Computed values

DFT (r2SCAN) run on strontium cerium silver fluoride (SrCeAg2F8) in #47 finished: distance to the next valence band = 0.13 eV
r2SCAN+rVV10 run on La2(C3H2O6)3·6H2O in R32 finished: distance to the next valence band = 0.00 eV